DFT results

| formula | system | theory | remark | result |
|---|---|---|---|---|
| reaction Rh(CH2CHCH2)3(g) + SiH2Cl2(g) → Rh(CH2CHCH2)2(SiHCl2)(g) + CH3CHCH2(g) | - | PW6B95-D3(BJ)//ωB97X-D3(BJ) | not checked against measurements | activation enthalpy at 298 K relative to the separated reactants on the singlet surface 32.5 kJ/mol |
| the gas-phase addition WOCl4 + H2 → WH(OH)Cl4 | - | ωB97M-V//ωB97X-D3(BJ) | not checked against measurements | activation enthalpy at 298 K relative to the separated reactants on the singlet surface 201.0 kJ/mol |
| gas-phase reaction HfCp(NMe2)3 + HF → HfCpF(NMe2)2 + HNMe2 | - | ωB97M(2)//PBE0-D3(BJ) | not checked against measurements; the reactants first form a complex; the barrier from the reactants' complex may be much higher | ΔH‡ (298 K), one step, relative to separated reactants -49.8 kJ/mol |
| the gas-phase reaction S(NEt2)2 → S(NHEt)(NEt2) + C2H4 | - | PBE0-D3(BJ) | not checked against measurements | enthalpy of activation at 298 K (one step) 273.5 kJ/mol; single-step entropy of activation, ΔS‡, at 298 K and 1 bar -5 J/(mol K) |
| gas-phase reaction RuCp2 + Si(OH)(NH2)3 → Ru(OSi(NH2)3)Cp + CpH | second reactant: a molecular model of a silanol on nitride; surface modeled: silicon nitride | PBE0-D3(BJ)//ωB97X-D3(BJ) | not checked against measurements; the saddle lies below the separated products; another of the model's groups binds in the highest saddle, which may lie too low; part of the path wasn't followed, so the barrier may be higher | activation enthalpy at 298 K relative to the separated reactants on the singlet surface 159.6 kJ/mol |
| the gas-phase reaction SiF3(O2CH) → SiHF3 + CO2 | - | ωB97M-V//PBE0-D3(BJ) | not checked against measurements | enthalpy of activation at 298 K (one step) 232.6 kJ/mol; one-step Gibbs energy of the transition state relative to the reactants at 298 K and 1 bar 236 kJ/mol; one-step Gibbs energy of the transition state relative to the reactants at 500 K and 1 bar 237 kJ/mol; one-step Gibbs energy of the transition state relative to the reactants at 700 K and 1 bar 239 kJ/mol |
| gas-phase reaction Si(NMe2)3(StBu) → Si(NMe2)3(SH) + Me2C=CH2 | - | ωB97M(2)//PBE0-D3(BJ) | not checked against measurements | enthalpy of activation at 298 K (one step) 231.5 kJ/mol |
| gas-phase reaction Si(CH3)3(N(C(CH3)(NCH(CH3)2))(CH(CH3)2)) → CH3CH(CH3)NC(CH3)NC(CH3)CH3 + SiH(CH3)3 | - | ωB97M-V//PBE0-D3(BJ) | this method missed its lab check on main-group barriers | activation enthalpy at 298 K (one step) 240.9 kJ/mol |
| the gas-phase reaction MoOF4 + Si(OH)(CH3)(OSiH3)2 → Mo(OSi(CH3)(OSiH3)2)(OH)F4 | second reactant: a molecular model of a silanol beside a methyl; surface modeled: a low-k organosilicate | r2SCAN-D4//ωB97X-D3(BJ) | not checked against measurements | activation enthalpy at 298 K relative to the separated reactants on the singlet surface 55.2 kJ/mol |
| gas-phase reaction cyclo[CH(SiH3)CHCHCHCH] → cyclo[C(SiH2)CHCHCHCH] + H2 | - | RPBE//PBE0-D3(BJ) | the same calculation in ωB97M-V missed its lab check on main-group barriers | activation enthalpy at 298 K (one step) 270.6 kJ/mol |
| gas-phase reaction Rh(acac)3 + H2O → Rh(OH)(acac)2 + Hacac | acac: acetylacetonato | PBE0-D3(BJ) | not checked against measurements; the saddle lies below the separated products; a lower saddle may have been missed; the barrier from the reactants' complex may be much higher | ΔH‡ (298 K), one step, relative to separated reactants 102.9 kJ/mol; Eyring activation entropy of one step at 298 K and 1 bar, with separated reactants as reference -136 J/(mol K) |
| the gas-phase reaction Ti(iBu)Cl3 → TiHCl3 + Me2C=CH2 | - | CCSD(T)//PBE0-D3(BJ) | not checked against measurements; the saddle lies below the separated products | enthalpy of activation at 298 K (one step) 112.0 kJ/mol |
| the gas-phase reaction Ti(CH3CH(CH3)O)4 → Ti(CH3CH(CH2)O)(CH3CH(CH3)O)2 + CH3CH(CH3)OH | - | ωB97M(2)//PBE0-D3(BJ) | the same calculation in ωB97M-V missed its lab check on main-group barriers; the saddle lies below the separated products | activation enthalpy at 298 K (one step) 199.0 kJ/mol |
| gas-phase protolysis NiCp2 + HI → NiCpI + CpH | - | r2SCAN-D4//ωB97X-D3(BJ) | the same calculation in ωB97M-V missed its lab check on activation energies | activation enthalpy ΔH‡ at 298 K for the triplet pathway from isolated reactants 51.6 kJ/mol |
| gas-phase ligand-exchange reaction SiH3N(CH3)2 + Al(CH3)2Cl → SiH2ClN(CH3)2 + AlH(CH3)2 | - | PW6B95-D3(BJ)//ωB97X-D3(BJ) | not checked against measurements; the saddle lies below the separated products | activation enthalpy at 298 K relative to the separated reactants on the singlet surface 30.1 kJ/mol |
| gas-phase reaction GaMe2(NEtMe) → GaHMe2 + MeN=CHMe | - | ωB97M-V//PBE0-D3(BJ) | not checked against measurements | enthalpy of activation at 298 K (one step) 149.8 kJ/mol; one-step Gibbs energy of the transition state relative to the reactants at 298 K and 1 bar 155 kJ/mol; one-step Gibbs energy of the transition state relative to the reactants at 500 K and 1 bar 156 kJ/mol; one-step Gibbs energy of the transition state relative to the reactants at 700 K and 1 bar 157 kJ/mol |